Computed values

formula	method	remark	defect segregation energy with respect to bulk NiSi (negative = bound) [eV]
diffusion of the pair of substitutional Al and a vacancy on Si sites along the (110) twin boundary in MnP-type NiSi	RPBE	not checked against measurements	-0.83